| Compound | Space group | Case | Functional | Theoretical band gap [eV] |
|---|---|---|---|---|
| rhombohedral InBP₂ | R3m | pressure: 6 GPa | r2SCAN | 0.00 |
| CdGaS2Cl | P2/m | - | GW (G0W0@PBEsol) | 1.63 |